Simulation summary

Crystal  Symmetry  System  Theory  Remark  Result
2H-AsGa  -  neutral vacancy on the arsenic sublattice, As-rich environment, 36 atoms per supercell  PET-OMat-S+D3(BJ) (machine-learned potential)  -  formation energy 3.03 eV
AgIn₃Ni  #156  (112̄0)-oriented surface, 7.0 Å thick film  LDA  -  computed band gap 0.00 eV
RuO2  P42/mnm  neutral O vacancy, 24-atom cell, Ru-rich  r2SCAN  -  formation energy 2.22 eV
W3Mo  R-3m  (0001) surface, 4.6 Å film  PET-OMat-S (machine-learned potential)  -  surface energy 3.39 J/m²
S₃SeTi₂  #8  -  PBE+rVV10L  doubtful  density of states within about 0.2 eV of the Fermi level 0.311 states/eV per atom
MoS₈TaW₂  #156  neutral tantalum self-interstitial, periodic cell with 36 atoms  PBE+D3(BJ)  -  density of states within about 0.4 eV of the Fermi level 0.335 states/eV per atom
Mo₂STe₃  #8  2D sheet, layer number N = 1  r2SCAN  doubtful  ionization energy 5.39 eV
PdZn  -  thin film exposing the (101) face, ca. 9 Å thick  PBE  -  work function 4.65 eV
pyrolusite (MnO₂)  -  neutral vacancy on the oxygen sublattice, periodic cell with 24 atoms  HSE06  -  net spin moment of the cell 0.000 μB; largest spin moment on one atom 3.091 μB
TaNbO5  Pmn21  (100) surface, 3.9 Å film  PBEsol  -  electron affinity 3.96 eV
akimotoite (MgO₃Si)  -  (0001)-oriented surface, 4.6 Å thick film  PBEsol  -  ionization energy 4.54 eV
Nb₂PdSe₆  -  2D sheet  PW91  -  work function 5.24 eV
FeNiSi2  Pmn21  (010) surface, 15.9 Å film  PBEsol  doubtful  work function 4.98 eV
D019 MoRh3  P63/mmc  neutral Mo vacancy, 24-atom cell  PBE  -  density of states within about 0.4 eV of the Fermi level 0.915 states/eV per atom
ScInO3  R-3  neutral Sc vacancy, 40-atom cell  revTPSS  -  net spin moment of the cell 3 μB; largest spin moment on one atom 0.519 μB
Al₃As₈Ga₅  #156  neutral arsenic on the aluminum site (site 3 of 3), periodic cell with 48 atoms  r2SCAN  -  mean outward shift of the defect site's first shell of neighbours 0.144 Å; largest shift of a host atom 0.181 Å
rocksalt PbTe  -  neutral vacancy on the lead sublattice, Pb-rich environment, 32 atoms per supercell  PET-OMat-S (machine-learned potential)  -  formation energy 1.72 eV
Cu4Cl3Br  P3m1  S substituting for Cl (site 3 of 3), 1 in 12  PET-MAD-S 1.6 (machine-learned potential)  -  substitution energy 0.26 eV
1H-AlCaSi  #187  -  PBE+D3  doubtful: it includes the strain energy of another functional's geometry  formation energy -0.41 eV per atom
matlockite-type BrFSr  #129  (100)-oriented surface, 10.4 Å thick film  r2SCAN  -  mean distance to the nearest neighbour 2.678 Å; distance between the film's outermost nuclei 8.749 Å; shortest distance between two atoms 2.400 Å
Ga3AlN2P2  P3m1  neutral N vacancy (next to 4 Ga), 32-atom cell, from the pure elements  PBE  doubtful: it includes the strain energy of another functional's geometry  formation energy 1.65 eV
AlGaIn₂S₆  #146  -  PBEsol  -  volume 19.7 Å³ per atom
Mg₂O₇Zn₅  #160  neutral zinc on the magnesium site (site 1 of 2), periodic cell with 42 atoms  HSE06@PBE  -  computed widest gap near the Fermi level 2.766 eV; computed gap between filled and empty levels 2.766 eV
CNNbZr  #156  -  PBEsol  -  lowest optical phonon at the zone centre (negative if imaginary) 191.7 cm⁻¹
CHfNZr  #160  (112̄0)-oriented surface, 8.2 Å thick film  PBE  -  density of states within about 0.2 eV of the Fermi level 0.275 states/eV per atom
As₃B₂Ga  #44  (100)-oriented surface, 5.4 Å thick film  PBE+D3  -  electron affinity 5.28 eV
O₆Pb₂TiZr  #99  -  PBEsol  -  formation energy -2.49 eV per atom
Ti5Al2C3  R-3m  neutral Ti vacancy (site 1 of 3), 40-atom cell  r2SCAN  -  density of states within about 0.4 eV of the Fermi level 0.360 states/eV per atom
Cd3S2Se  P3m1  -  PBE0@PBE  -  computed widest gap near the Fermi level 2.222 eV; computed gap between filled and empty levels 2.222 eV
SnO2  -  P substituting for O in a sheet, 12.5% P  LDA  -  net spin moment of the cell 1 μB; largest spin moment on one atom 0.249 μB
Au₃CuSn₄  #164  indium on the tin site (next to 3 Au and 3 Cu), 1-in-16 replacement  PBE  -  substitution energy -0.03 eV
Na2ZnSnO4  C2/m  (010) surface, 4.7 Å film  PBEsol  -  ionization energy 4.16 eV